First-principles data

TaW3Se7Te (P3m1)
functional: DFT (r2SCAN)
remark: doubtful: the cells may be in different spin or electronic states, so their differences needn't come from the stated change
density of states within about 0.4 eV of the Fermi level: 0.244 states/eV per atom

Au2 In1 Sb1 (Pm, #6)
functional: hybrid DFT (HSE06)
density of states within about 0.4 eV of the Fermi level: 0.303 states/eV per atom